First-principles data

rhombohedral SrNiIrZn (R3m) by r2SCAN → colour CIELAB (L*) 73, colour CIELAB (a*) 2, colour CIELAB (b*) 3, colour CIELAB (C*) 4
cubic SrCo4As12 (Im-3) by r2SCAN → mean Bader basin volume (Sr) 16.6 Å³, mean Bader basin volume (Co) 11.6 Å³, mean Bader basin volume (As) 18.9 Å³
rhombohedral BaIr6In12 (R-3m) by r2SCAN → electrons per atom (filled shells, In 5p) 2.0, band centre from the Fermi level (filled shells, In 5p) -3.47 eV
trigonal Ba2OClF (P3m1) by r2SCAN+rVV10 → formation energy -3.3 eV/atom